First-principles data

Formula  Symmetry  Method  Result
Sn$_2$La$_3$O  Pnma  DFT (r2SCAN)  oxygen electric field gradient (V$_{zz}$) -0.47 ×10²¹ V/m²; quadrupole asymmetry parameter for oxygen 0.30; O quadrupolar coupling magnitude 0.291 MHz; highest pure quadrupole resonance frequency of oxygen 0.086 MHz
In$_4$Sc$_4$Y$_5$  I4/m  DFT (r2SCAN)  scandium electric field gradient (V$_{zz}$) 2.70 ×10²¹ V/m²; quadrupole asymmetry parameter for scandium 0.10; Sc quadrupolar coupling magnitude 14.4 MHz; highest pure quadrupole resonance frequency of scandium 3.07 MHz; indium electric field gradient (V$_{zz}$) 4.72 ×10²¹ V/m²; quadrupole asymmetry parameter for indium 0.55
CuTiGeSi  P4/nmm  DFT (r2SCAN)  titanium electric field gradient (V$_{zz}$) -0.71 ×10²¹ V/m²; quadrupole asymmetry parameter for titanium 0.00; Ti quadrupolar coupling magnitude 4.26 MHz; highest pure quadrupole resonance frequency of titanium 0.913 MHz; copper electric field gradient (V$_{zz}$) 1.29 ×10²¹ V/m²; quadrupole asymmetry parameter for copper 0.00
Cr$_3$Mn$_2$NaS$_8$  R3m  DFT (r2SCAN)  sodium electric field gradient (V$_{zz}$) -0.006 ×10²¹ V/m²; quadrupole asymmetry parameter for sodium 0.00; Na quadrupolar coupling magnitude 0.015 MHz; highest pure quadrupole resonance frequency of sodium 0.007 MHz; chromium electric field gradient (V$_{zz}$) -1.48 ×10²¹ V/m²; quadrupole asymmetry parameter for chromium 0.41
InCu$_2$Sr$_2$  Cmmm  DFT (r2SCAN)  strontium electric field gradient (V$_{zz}$) -2.35 ×10²¹ V/m²; quadrupole asymmetry parameter for strontium 0.50; Sr quadrupolar coupling magnitude 17.3 MHz; highest pure quadrupole resonance frequency of strontium 2.83 MHz; copper electric field gradient (V$_{zz}$) 5.13 ×10²¹ V/m²; quadrupole asymmetry parameter for copper 0.24
Mn$_3$CrGe  Cm  DFT (r2SCAN)  chromium electric field gradient (V$_{zz}$) -2.96 ×10²¹ V/m²; quadrupole asymmetry parameter for chromium 0.59; Cr quadrupolar coupling magnitude 10.7 MHz; highest pure quadrupole resonance frequency of chromium 5.68 MHz; germanium electric field gradient (V$_{zz}$) 1.95 ×10²¹ V/m²; quadrupole asymmetry parameter for germanium 0.03
MoW$_2$Te$_2$Se$_4$  P3m1  r2SCAN+rVV10  molybdenum electric field gradient (V$_{zz}$) -8.12 ×10²¹ V/m²; quadrupole asymmetry parameter for molybdenum 0.00; Mo quadrupolar coupling magnitude 4.32 MHz; highest pure quadrupole resonance frequency of molybdenum 1.30 MHz
RhFe$_3$Nb$_2$  P6$_3$/mmc  DFT (r2SCAN)  niobium electric field gradient (V$_{zz}$) 1.55 ×10²¹ V/m²; quadrupole asymmetry parameter for niobium 0.00; Nb quadrupolar coupling magnitude 12.0 MHz; highest pure quadrupole resonance frequency of niobium 2.00 MHz; iron electric field gradient (V$_{zz}$) 3.26 ×10²¹ V/m²; quadrupole asymmetry parameter for iron 0.90
Ce2Pt2Cd  P4/mbm  DFT (r2SCAN)  cadmium electric field gradient (V$_{zz}$) 6.20 ×10²¹ V/m²; quadrupole asymmetry parameter for cadmium 0.34
AlInAg$_2$La$_4$  R$\bar{3}$m  DFT (r2SCAN)  silver electric field gradient (V$_{zz}$) -0.18 ×10²¹ V/m²; quadrupole asymmetry parameter for silver 0.00; indium electric field gradient (V$_{zz}$) 0.25 ×10²¹ V/m²; quadrupole asymmetry parameter for indium 0.00; In quadrupolar coupling magnitude 4.65 MHz; highest pure quadrupole resonance frequency of indium 0.776 MHz
Fe$_2$W  Fd$\bar{3}$m  DFT (r2SCAN)  tungsten electric field gradient (V$_{zz}$) 0.00 ×10²¹ V/m²; iron electric field gradient (V$_{zz}$) -3.80 ×10²¹ V/m²; quadrupole asymmetry parameter for iron 0.00
Cd$_2$Cs$_3$Br$_3$Cl$_4$  Immm  r2SCAN+rVV10  cadmium electric field gradient (V$_{zz}$) -2.09 ×10²¹ V/m²; quadrupole asymmetry parameter for cadmium 0.48
ScCuCaTeS$_2$  Cmcm  DFT (r2SCAN)  tellurium electric field gradient (V$_{zz}$) 10.9 ×10²¹ V/m²; quadrupole asymmetry parameter for tellurium 0.14; sulfur electric field gradient (V$_{zz}$) 2.85 ×10²¹ V/m²; quadrupole asymmetry parameter for sulfur 0.76; S quadrupolar coupling magnitude 4.79 MHz; highest pure quadrupole resonance frequency of sulfur 2.62 MHz
Pd8PtTe2  C2/m  DFT (r2SCAN)  tellurium electric field gradient (V$_{zz}$) -5.63 ×10²¹ V/m²; quadrupole asymmetry parameter for tellurium 0.79
BaRhB$_2$O$_6$  R$\bar{3}$  DFT (r2SCAN)  barium electric field gradient (V$_{zz}$) -12.2 ×10²¹ V/m²; quadrupole asymmetry parameter for barium 0.27; Ba quadrupolar coupling magnitude 69.4 MHz; highest pure quadrupole resonance frequency of barium 35.1 MHz; rhodium electric field gradient (V$_{zz}$) -18.7 ×10²¹ V/m²; quadrupole asymmetry parameter for rhodium 0.29
yttrium aluminum garnet (Al$_5$Y$_3$O$_{12}$)  -  DFT (r2SCAN)  yttrium electric field gradient (V$_{zz}$) -7.36 ×10²¹ V/m²; quadrupole asymmetry parameter for yttrium 0.46; oxygen electric field gradient (V$_{zz}$) 2.62 ×10²¹ V/m²; quadrupole asymmetry parameter for oxygen 0.88; O quadrupolar coupling magnitude 1.62 MHz; highest pure quadrupole resonance frequency of oxygen 0.437 MHz